First-principles data

Task: estimate the r2SCAN+U result for Mn3WO6 (R-3) (remark: without LO-TO splitting).
Answer: maximum zone-center phonon frequency (no LO-TO splitting) 807 1/cm